DFT results

Within rev-vdW-DF2//r2SCAN+rVV10, the removal of one surface atom as H2O(g) on initially bare anatase TiO₂(101) surface at an adsorbed HF coverage of 7.8 nm⁻² (A = 1.16 nm² per surface cell) (remark: not checked against measurements; a rebuilt layer, which a real surface needn't reach; an upper bound) is found to have a lowest-energy removal cost among the sites examined, any ligands taken off the surface of 0.81 eV.
Within rev-vdW-DF2, the band of the rock of SiH2 bonded to Cl and Ge (one mode per cell) at the reacting site after the step SiH2Cl2(g) → SiH2Cl* + Cl* (at two bonded surface atoms (bare Ge and bare Ge)) on otherwise H-terminated Si(110) (A_cell = 1.3 nm²) (remark: the product may have lower forms) is found to have a harm. freq. of 467 cm⁻¹.
Within scalar-relativistic r2SCAN, the He + Ne system (two neutral atoms in free space) (lowest electronic state found, head-on collision, vs. center-of-mass energy) (remark: this method missed its lab check on noble gases' repulsion below 80 eV) is found to have a r_min(E = 1 eV) of 1.550 angstrom, a r_min(E = 3 eV) of 1.296 angstrom, a r_min(E = 10 eV) of 1.008 angstrom, a r_min(E = 30 eV) of 0.715 angstrom, a r_min(E = 100 eV) of 0.4145 angstrom and a r_min(E = 300 eV) of 0.2607 angstrom.
Arsenic substituting for germanium in triclinic Ge₄SSe₃ [P1̄] (at the 2i position of the ordered alloy, a site surrounded by 1 S and 2 Se atoms at 2.53 Å on average) was studied in HSE06 (remark: this method missed its lab check), where its highest stable defect charge state equals 1 e and its minimum stable charge q_min equals -1 e.
An O atom (of a hydroxyl; neighbours Ga at 1.86 Å (which has 4 O), In at 2.20 Å (5 O); H at 0.967 Å; 0.97 Å from the defect) at interstitial H (charge -1; as a hydroxyl; nearest metals Ga at 2.5 Å, In at 2.7 Å, Zn at 3.0 Å, In at 3.4 Å and In at 3.5 Å) in a-InGaZnO₄ cooled at a rate of 270 × 10¹² K/s was studied in HSE06 on r2SCAN geometries (remark: such values missed their lab check; a learned potential made the glass; it may ionize in a larger cell; metals trap two of the electrons, and in HSE06 such forms are almost never as stable as charge +1; the sign means little, as η is near 1), where its C_Q(¹⁷O) equals 7.20 MHz and its EFG asymmetry parameter η equals 0.93.
An O atom (bonded to 1 In, 1 Ga and 2 Zn; 2.83 Å from the defect) at an O vacancy (charge 0; the missing O was bonded to 1 In, 2 Ga and 1 Zn; nearest metals Ga at 1.5 Å, In at 1.9 Å, Zn at 2.0 Å, Ga at 2.4 Å and In at 3.2 Å) in amorphous In-Ga-Zn oxide (In:Ga:Zn = 2:1:3) was studied in r²SCAN (remark: such values missed their lab check; a learned potential made the glass), where its C_Q(¹⁷O) equals 1.98 MHz and its EFG asymmetry parameter η equals 0.45.
The reaction OH* + nPrCOOH → C4H7O2* + H2O (nPrCOOH = butanoic acid) on amorphous Al₂O₃ with 7.2×10¹⁴ OH/cm² (in-plane cell area 1.11 nm², pressure of the gas 10 Pa) was studied in transition-state theory on HSE06-D3(BJ)//r2SCAN+rVV10 (remark: r2SCAN+rVV10 missed its lab check on sticking probabilities; one patch of a glass that a learned potential made; other bonds change too; the slab has a lower form; with estimated vibrations), where its log10 of the net rate per site in s⁻¹ at 150 °C, ignoring competing reactions equals 4.4, its log10 of the net rate per site in s⁻¹ at 250 °C, ignoring competing reactions equals 4.4, its log10 of the net rate per site in s⁻¹ at 350 °C, ignoring competing reactions equals 4.3 and its log10 of the net rate per site in s⁻¹ at 450 °C, ignoring competing reactions equals 4.2.
Within r²SCAN, Cu_Hf substitutional defect in amorphous Hf₄₁Si₁₁N₄₈ (averaged over sites) (remark: a learned potential made the glass) is found to have a net atomic charge of Cu from Bader analysis of 0.23 e, a V_Bader(Cu) of 13.7 Å3, a local magnetic moment of Cu of 0.0 Bohr magnetons and a nearest-neighbor distance of Cu of 2.00 angstrom.
a parallel bilayer of BN with its upper layer shifted 5/12 of the cell's long diagonal from Ab Ab stacking (under a vertical pressure of 2 GPa, sites lettered from the bottom, anions in capitals, Ab Bc is at 1/3) was studied in r2SCAN+rVV10 (remark: not checked against measurements), where its energy (enthalpy) relative to Ab Bc stacking equals 3.83 meV per unit cell, its d_int (distance between the layers' facing atomic planes) equals 3.165 angstrom and its electrostatic potential step Δφ across the slab (vacuum above minus below) equals 115.2 mV.
Within RPBE//r2SCAN+rVV10, a neutral As atom on Ge's site in clean Ge(001)-2×1, strained by −3.0% in its plane (1.20 nm² cell) (remark: r2SCAN+rVV10 missed its lab check) is found to have an E_seg, 9th → 1st (outermost) layer (negative if favorable) of -1.48 eV, an energy of the atom in the second layer relative to the ninth layer of -0.43 eV, a segregation energy to the 3rd atomic layer from the 9th, between the dimer rows (negative = energetically favored) of -0.14 eV, an E_seg, 9th → 3rd layer, under a dimer row (negative if favorable) of -0.43 eV, a ΔE_seg (L9 → L4, trough site between dimer rows), <0 favourable of -0.18 eV and a segregation energy from layer 9 to layer 4 (beneath a dimer row), negative if favorable of -0.34 eV.
W on Si's site in PtSi [Pnma] was studied in PBEsol + defect scattering theory (remark: not checked against measurements; the crystal distorts easily, so it may depend on the cell), where its orientationally averaged specific residual resistivity (dilute limit) equals 58.2 μΩ cm per at.%, its dρ_0,a/dc (c → 0) equals 59.0 μΩ cm per at.%, its residual resistivity increase per at.% of defects along [010], dilute limit equals 59.0 μΩ cm per at.% and its c-axis residual resistivity per atomic percent in the dilute limit equals 56.7 μΩ cm per at.%.
the aqueous cleavage of the Si-O bond of Si(OH)3-OSiH3 (a cluster model of SiO2) by H2SO4 (3 further explicit waters, etchant at 1 mol/L, its parts already together, associative path) was studied in PBE0-D3(BJ)/SMD//B3LYP-D4 (remark: this method missed its lab check; the change with temperature is unreliable), where its log10(k_Eyring/s⁻¹) per bond at 80 °C with 1 mol/L pre-associated etchant equals 1.0 and its log10(k_Eyring/s⁻¹) per bond at 160 °C with 1 mol/L pre-associated etchant equals 1.3.